First-principles data

crystal  symmetry  functional  remark  energy of mixing ΔE_mix (reference states: PtSn2 and PdSn2, both in space group Fm-3m) [meV atom⁻¹]
Sn8PtPd3  Pm-3m  LAK  doubtful: it includes the strain energy of another functional's geometry  4.898
Sn4PtPd  P4/mmm  DFT (LDA)  doubtful: it includes the strain energy of another functional's geometry  4.123